First-principles data

Crystal  Space group  Functional  Calculated band gap [eV]
RbScHf2O6  Amm2  r2SCANh  4.85